First-principles data

orthorhombic Sr$_2$HfTe$_4$(010) surface (Pbam), 13.1 Å film | HSE12s | calculated band gap 1.40 eV
tetragonal NbWRu₂Co₄ (P4mm) | DFT (r2SCAN) | volume 12.5 Å³ per atom
Fe3Ge (Pm-3m), Ta substituting for Ge, 1 in 8 | PET-OMat-S (machine-learned potential) | substitution energy 0.60 eV
In4Ga3Sb7 (R3), Se substituting for Sb (site 2 of 3), 1 in 14 | DFT-PBEsol (remark: doubtful) | substitution energy -0.42 eV